Simulation summary

Crystal & Space group & Theory & Result \\
\hline
Sr2La6Cu3IrO16 & C2/m & r2SCAN+U & La 5d orbital occupancy per atom 1.2; occupied La 5d band center relative to the valence band maximum -3.35 eV; La 4f orbital occupancy per atom 0.2; occupied La 4f band center relative to the valence band maximum -2.49 eV; Cu 3d orbital occupancy per atom 9.2; occupied Cu 3d band center relative to the valence band maximum -4.13 eV \\
La8RhIr3Au4 & R-3m & DFT (r2SCAN) & La 5d orbital occupancy per atom 2.1; band center ε_5d − E_F of occupied La states -2.51 eV; La 4f orbital occupancy per atom 0.2; band center ε_4f − E_F of occupied La states -2.19 eV; Rh 4d orbital occupancy per atom 8.4; band center ε_4d − E_F of occupied Rh states -2.34 eV \\